Within r2SCAN meta-GGA, Ca2YZn2 (P4/mbm, tetragonal) is found to have a plasma frequency ω_p of 3.07 eV, a square root of the mean-square Fermi velocity of 3.51 ×10⁵ m/s, a figure of merit ρ_0λ of 20.0 ×10⁻¹⁶ Ω m², a plasma frequency along the direction where it is lowest of 2.42 eV, a plasma frequency along the direction where it is highest of 3.34 eV and a ρλ product along the best axis of 17.7 ×10⁻¹⁶ Ω m².